Computed values

When RbY2InS4 (P-6m2, #187) is calculated with optB88-vdW, the theoretical bandgap is 1.7 eV. When Nb4Se3S (P-6m2) (at 10 GPa) is calculated with v2-sregTM, the theoretical bandgap is 0.0 eV. When Nb5In (P4/mmm, #123) is calculated with N12, the theoretical bandgap is 0.0 eV. When Zr2Nb (I4/mmm, #139) (on the lattice of Ta2Nb) is calculated with HSE03+SOC, the theoretical bandgap is 0.0 eV.